Computed values

| Crystal | Symmetry | System | Functional | Result |
|---|---|---|---|---|
| MgNi$_2$B$_2$ | No. 139 | - | TM | N(E) within ~0.2 eV of E$_F$ 0.536 states/eV per atom |
| Zr$_5$Ru | No. 65 | - | PBEsol | N(E) within ~0.2 eV of E$_F$ 1.118 states/eV per atom; arithmetic mean of the Voigt and Reuss shear moduli 44.61 GPa; E$_{Hill}$ 118.2 GPa; ν$_H$ 0.325; polycrystalline longitudinal sound velocity 4.767 km s⁻¹; v$_t$ (polycrystal) 2.430 km s⁻¹ |
| YGeS | No. 129 | - | PBEsol | N(E) within ~0.2 eV of E$_F$ 0.335 states/eV per atom; arithmetic mean of the Voigt and Reuss shear moduli 56.26 GPa; E$_{Hill}$ 139.1 GPa; elastic stiffness c11 181.5 GPa; elastic stiffness c12 61.91 GPa; elastic stiffness c13 39.09 GPa |
| In2GaNSb2 | P3m1 | +3% biaxial strain in the (11-20) plane, other dimensions held | PBEsol | N(E) within ~0.2 eV of E$_F$ 0.246 states/eV per atom; Drude ħω_p (rms average over x, y and z) 2.052 eV; mean ρ$_0$ × λ over crystal directions 59.30 10⁻¹⁶ Ω m²; elastic strain energy 17.50 meV atom⁻¹; mean in-plane normal stress in the tension-positive convention 3.345 GPa |